HfZr$_2$TaS$_8$ (space group P3m1) by r²SCAN (remark: doubtful: it includes the strain energy of another functional's geometry) -> energy of mixing from HfZrS4 and ZrTaS4 in the P-3m1 structure 7.340 meV/atom